Computed values

HSE06 on r2SCAN geometries gives C-doped AlAs (F-43m, 6.8×10²⁰ cm⁻³, 3.12% of As sites substituted) (without spin-orbit coupling, periodic arrangement of neutral dopant atoms, undoped bulk r2SCAN cell dimensions) (remark: this method missed its lab check) a calculated energy gap change of the dopant-free host with an equal number of holes in a homogeneous neutralizing background of 0.004 eV, a hole optical effective mass (undoped host, same hole concentration, jellium background) of 0.529 m_0 and an unscreened plasma energy of the undoped host at the same hole concentration with a jellium background of 1.33 eV.
RPBE on r2SCAN geometries predicts that Ge<sub>i</sub> migration in NbC (space group Fm-3m) (remark: not checked against measurements; the ideal crystal is unstable in this method) has an activation energy for migration in three dimensions of 3.38 eV, a dissolution energy of Ge at the rate-limiting saddle point (reference: bulk germanium) of 10.97 eV, a ΔE (true interstitial − most stable form, on a host atom's site) of 1.16 eV and an activation energy for migration as a true interstitial, with no stop on a host atom's site of 2.22 eV.